Computed values

We ran r2SCAN+rVV10 on the etch step *AuBr + *Br → AuBr2(g) (the Au is an adatom, and takes Br from the terrace) on Au(111) bearing 0.9 terrace Br per nm² (lateral cell area of 1.16 nm²) and found that its Bader charge on the reacting Br atom in the transition state is -0.34 e. When the etch step *CuBr + *Br → CuBr2(g) (the Cu is an adatom, and takes Br from the terrace) on Cu(100) bearing 3.9 terrace Br per nm² (lateral cell area of 1.01 nm²) is calculated with r2SCAN+rVV10, the Bader charge on the reacting Br atom in the transition state is -0.47 e. When the etch step *NbBr3 + *Br → NbBr4(g) (the Nb is an adatom, and takes Br from the terrace) on Nb(110) bearing 3.3 terrace Br per nm² (lateral cell area of 1.23 nm²) is calculated with r2SCAN+rVV10 (remark: other bonds change too), the Bader charge on the reacting Br atom in the transition state is -0.67 e. We ran r2SCAN+rVV10 on the etch step *RuBr + *Br → RuBr2(g) (the Ru is an adatom, and takes Br from the terrace) on Ru(0001) with 1.0 Br per nm² on its terrace (1.01 nm² cell) and found that its Bader charge on the reacting Br atom in the transition state is -0.40 e.